Simulation summary

According to HSE06 + spin-orbit coupling, Zn0.625Cd0.375Te/Hg0.3125Zn0.4375Cd0.125Mg0.125Te on Zn0.75Cd0.25Te(001) has a barrier height for electrons going from the first layer to the second layer of -0.419 eV, a barrier height for holes going from the first layer to the second layer of -0.116 eV, a calculated Eg(first layer) of 1.62 eV and a calculated Eg(second layer) of 1.09 eV.

At the a dielectric-dependent hybrid + spin-orbit coupling level, the β-AlIn₀.₂₅Ga₀.₇₅O₃–β-Ga₂O₃ heterointerface on a (2̄01) β-Ga₂O₃ substrate shows a barrier height for electrons going from the first layer to the second layer of -0.657 eV, a calculated Eg(first layer) of 5.75 eV and a calculated Eg(second layer) of 5.05 eV.

At the HSE06 + spin-orbit coupling level, the Zn₀.₅₆₂₅Cd₀.₄₃₇₅Se–In₀.₈₁₂₅Ga₀.₁₈₇₅As₀.₃₇₅P₀.₆₂₅ heterointerface on a (110) InP substrate (remark: this method failed a lab check: barrier for electrons) shows a barrier height for electrons going from the first layer to the second layer of -0.0786 eV.

At the HSE06 + spin-orbit coupling level, the In₀.₆₂₅Ga₀.₃₇₅As₀.₈₇₅Sb₀.₁₂₅–In₀.₃₇₅Al₀.₃₇₅Ga₀.₂₅As₀.₃₁₂₅Sb₀.₆₈₇₅ heterointerface on a (001) In₀.₆₂₅Al₀.₃₇₅As substrate shows a barrier height for electrons going from the first layer to the second layer of 0.845 eV, a barrier height for holes going from the first layer to the second layer of -0.329 eV, a calculated Eg(first layer) of 0.337 eV and a calculated Eg(second layer) of 0.853 eV.

At the HSE06 + spin-orbit coupling level, the Cd₀.₀₆₂₅Mg₀.₉₃₇₅S–GaAs heterointerface on a (110) GaAs substrate (remark: this method failed a lab check: barrier for electrons) shows a barrier height for electrons going from the first layer to the second layer of -0.443 eV.

According to HSE06 + spin-orbit coupling, In0.8125Ga0.1875As0.0625Sb0.9375/In0.875Al0.125As0.4375Sb0.5625 on In0.75Ga0.25Sb(001) (remark: a layer has next to no gap) has a barrier height for electrons going from the first layer to the second layer of -0.141 eV, a barrier height for holes going from the first layer to the second layer of 0.112 eV, a calculated Eg(first layer) of 0.0452 eV and a calculated Eg(second layer) of 0.0163 eV.

At the a dielectric-dependent hybrid + spin-orbit coupling level, β-Al0.5In0.25Ga1.25O3/β-In0.25Ga1.75O3 on β-In0.25Ga1.75O3(001) shows a barrier height for electrons going from the first layer to the second layer of -0.324 eV, a calculated Eg(first layer) of 4.98 eV and a calculated Eg(second layer) of 4.74 eV.

According to HSE06 + spin-orbit coupling, the In₀.₉₃₇₅Ga₀.₀₆₂₅As₀.₉₃₇₅Sb₀.₀₆₂₅–In₀.₅Al₀.₅As heterointerface on a (001) InAs substrate has a barrier height for electrons going from the first layer to the second layer of 0.639 eV, a barrier height for holes going from the first layer to the second layer of 0.187 eV, a calculated Eg(first layer) of 0.202 eV and a calculated Eg(second layer) of 1.03 eV.

According to HSE06 + spin-orbit coupling, the In₀.₁₂₅Al₀.₈₇₅N–Al₀.₃₇₅Ga₀.₆₂₅N heterointerface on a (0001) In₀.₁₈₇₅Al₀.₈₁₂₅N substrate has a barrier height for electrons going from the first layer to the second layer of -0.218 eV, a calculated Eg(first layer) of 4.33 eV and a calculated Eg(second layer) of 3.87 eV.

At the HSE06 + spin-orbit coupling level, the In₀.₃₁₂₅Ga₀.₆₈₇₅As–AlAs₀.₇₅Sb₀.₂₅ heterointerface on a (001) In₀.₃₁₂₅Ga₀.₆₈₇₅As substrate shows a barrier height for electrons going from the first layer to the second layer of 0.617 eV, a barrier height for holes going from the first layer to the second layer of 0.210 eV, a calculated Eg(first layer) of 0.793 eV and a calculated Eg(second layer) of 1.62 eV.

At the HSE06 + spin-orbit coupling level, the Ge–Si₀.₆₂₅Ge₀.₃₇₅ heterointerface on a (110) Si₀.₁₈₇₅Ge₀.₈₁₂₅ substrate shows a barrier height for electrons going from the first layer to the second layer of -0.209 eV, a barrier height for holes going from the first layer to the second layer of 0.468 eV, a calculated Eg(first layer) of 0.662 eV and a calculated Eg(second layer) of 0.922 eV.

According to a dielectric-dependent hybrid + spin-orbit coupling, the KTaO₃–LaScO₃ heterointerface on a (001) BaSn₀.₅Ge₀.₅O₃ substrate (remark: this method failed a lab check: barrier for electrons) has a barrier height for electrons going from the first layer to the second layer of 2.49 eV.

According to a dielectric-dependent hybrid + spin-orbit coupling, the AgTaO₃–PbTiO₃ heterointerface on a (001) CaTiO₃ substrate (remark: this method failed a lab check: barrier for electrons) has a barrier height for electrons going from the first layer to the second layer of -0.195 eV.

According to HSE06 + spin-orbit coupling, Al0.5625Ga0.4375As/In0.25Al0.625Ga0.125As on GaAs(001) has a barrier height for electrons going from the first layer to the second layer of -0.0958 eV, a barrier height for holes going from the first layer to the second layer of -0.0719 eV, a calculated Eg(first layer) of 1.96 eV and a calculated Eg(second layer) of 1.79 eV.

According to HSE06 + spin-orbit coupling, the Hg₀.₅₆₂₅Cd₀.₄₃₇₅S₀.₆₂₅Se₀.₁₈₇₅Te₀.₁₈₇₅–CdS₀.₇₅Te₀.₂₅ heterointerface on a (001) GaSb substrate has a barrier height for electrons going from the first layer to the second layer of 0.652 eV, a barrier height for holes going from the first layer to the second layer of 0.136 eV, a calculated Eg(first layer) of 0.616 eV and a calculated Eg(second layer) of 1.40 eV.

According to HSE06 + spin-orbit coupling, In0.5Ga0.5P/In0.0625Al0.3125Ga0.625As on GaAs(001) has a barrier height for electrons going from the first layer to the second layer of 0.0269 eV, a barrier height for holes going from the first layer to the second layer of -0.322 eV, a calculated Eg(first layer) of 1.94 eV and a calculated Eg(second layer) of 1.65 eV.

At the HSE06 + spin-orbit coupling level, the Al₀.₅Ga₀.₅N–In₀.₁₈₇₅Al₀.₈₁₂₅N heterointerface on a (101̄0) GaN substrate shows a barrier height for electrons going from the first layer to the second layer of -0.268 eV and a calculated Eg(first layer) of 3.98 eV.

According to HSE06 + spin-orbit coupling, GaSb/Al0.3125Ga0.6875Sb on GaSb(001) has a barrier height for electrons going from the first layer to the second layer of 0.256 eV, a barrier height for holes going from the first layer to the second layer of 0.139 eV, a calculated Eg(first layer) of 0.589 eV and a calculated Eg(second layer) of 0.984 eV.

At the HSE06 + spin-orbit coupling level, In0.1875Al0.8125As0.8125Sb0.1875/AlAs on In0.1875Al0.8125As0.8125Sb0.1875(001) shows a barrier height for electrons going from the first layer to the second layer of -0.250 eV, a barrier height for holes going from the first layer to the second layer of 0.215 eV, a calculated Eg(first layer) of 1.75 eV and a calculated Eg(second layer) of 1.72 eV.

At the HSE06 + spin-orbit coupling level, the Hg₀.₁₈₇₅Cd₀.₈₁₂₅S₀.₅Se₀.₅–ZnTe heterointerface on a (110) ZnTe substrate shows a barrier height for electrons going from the first layer to the second layer of 1.55 eV, a barrier height for holes going from the first layer to the second layer of -0.811 eV, a calculated Eg(first layer) of 1.25 eV and a calculated Eg(second layer) of 1.99 eV.

According to HSE06 + spin-orbit coupling, the Si–Si₀.₈₄₃₇₅Ge₀.₁₅₆₂₅ heterointerface on a (110) Si substrate has a barrier height for electrons going from the first layer to the second layer of 0.0413 eV, a barrier height for holes going from the first layer to the second layer of -0.171 eV, a calculated Eg(first layer) of 1.12 eV and a calculated Eg(second layer) of 0.993 eV.

According to HSE06 + spin-orbit coupling, AlAs0.875Sb0.125/InAs on InP(001) has a barrier height for electrons going from the first layer to the second layer of -0.839 eV, a barrier height for holes going from the first layer to the second layer of -0.379 eV, a calculated Eg(first layer) of 1.54 eV and a calculated Eg(second layer) of 0.319 eV.

At the HSE06 + spin-orbit coupling level, the Hg₀.₃₁₂₅Mg₀.₆₈₇₅Se–MgSe heterointerface on a (110) InP substrate shows a barrier height for electrons going from the first layer to the second layer of 0.974 eV, a barrier height for holes going from the first layer to the second layer of 0.662 eV, a calculated Eg(first layer) of 1.90 eV and a calculated Eg(second layer) of 3.53 eV.

According to HSE06 + spin-orbit coupling, the Si₀.₈₇₅Ge₀.₁₂₅–Si₀.₆₈₇₅Ge₀.₂₈₁₂₅Sn₀.₀₃₁₂₅ heterointerface on a (001) Ge substrate has a barrier height for electrons going from the first layer to the second layer of 0.206 eV, a barrier height for holes going from the first layer to the second layer of -0.0793 eV, a calculated Eg(first layer) of 0.494 eV and a calculated Eg(second layer) of 0.620 eV.

According to HSE06 + spin-orbit coupling, Hg0.4375Mg0.5625S/GaAs on Ge(110) (remark: this method failed a lab check: barrier for electrons) has a barrier height for electrons going from the first layer to the second layer of 0.478 eV.

At the HSE06 + spin-orbit coupling level, the Ge–Si₀.₁₅₆₂₅Ge₀.₈₄₃₇₅ heterointerface on a (001) Si substrate shows a barrier height for electrons going from the first layer to the second layer of -0.0787 eV, a barrier height for holes going from the first layer to the second layer of 0.176 eV, a calculated Eg(first layer) of 0.455 eV and a calculated Eg(second layer) of 0.552 eV.

According to a dielectric-dependent hybrid + spin-orbit coupling, the β-AlGaO₃–β-Ga₂O₃ heterointerface on a (010) β-AlGaO₃ substrate has a barrier height for electrons going from the first layer to the second layer of -1.15 eV, a calculated Eg(first layer) of 6.41 eV and a calculated Eg(second layer) of 5.23 eV.

According to HSE06 + spin-orbit coupling, the In₀.₁₈₇₅Al₀.₆₂₅Ga₀.₁₈₇₅As–In₀.₄₃₇₅Ga₀.₅₆₂₅As₀.₈₁₂₅P₀.₁₈₇₅ heterointerface on a (001) GaAs substrate has a barrier height for electrons going from the first layer to the second layer of -0.518 eV, a barrier height for holes going from the first layer to the second layer of -0.328 eV, a calculated Eg(first layer) of 1.83 eV and a calculated Eg(second layer) of 0.985 eV.

According to HSE06 + spin-orbit coupling, the In₀.₅₆₂₅Ga₀.₄₃₇₅P–Al₀.₃₁₂₅Ga₀.₆₈₇₅As₀.₆₂₅P₀.₃₇₅ heterointerface on a (110) GaP₀.₈₁₂₅Sb₀.₁₈₇₅ substrate has a barrier height for electrons going from the first layer to the second layer of 0.187 eV, a barrier height for holes going from the first layer to the second layer of -0.00919 eV, a calculated Eg(first layer) of 1.80 eV and a calculated Eg(second layer) of 1.98 eV.

At the HSE06 + spin-orbit coupling level, In0.1875Al0.4375Ga0.375As/In0.3125Ga0.6875As on In0.375Al0.625As(001) shows a barrier height for electrons going from the first layer to the second layer of -0.504 eV, a barrier height for holes going from the first layer to the second layer of -0.220 eV, a calculated Eg(first layer) of 1.44 eV and a calculated Eg(second layer) of 0.719 eV.

According to HSE06 + spin-orbit coupling, the In₀.₂₅Al₀.₁₈₇₅Ga₀.₅₆₂₅As–In₀.₁₈₇₅Al₀.₈₁₂₅As₀.₇₅P₀.₂₅ heterointerface on a (001) GaAs substrate has a barrier height for electrons going from the first layer to the second layer of 0.172 eV, a barrier height for holes going from the first layer to the second layer of 0.515 eV, a calculated Eg(first layer) of 1.26 eV and a calculated Eg(second layer) of 1.95 eV.

At the HSE06 + spin-orbit coupling level, the InAs–In₀.₂₅Al₀.₆₈₇₅Ga₀.₀₆₂₅As heterointerface on a (001) In₀.₆₂₅Al₀.₃₇₅As substrate shows a barrier height for electrons going from the first layer to the second layer of 0.927 eV, a barrier height for holes going from the first layer to the second layer of 0.357 eV, a calculated Eg(first layer) of 0.319 eV and a calculated Eg(second layer) of 1.60 eV.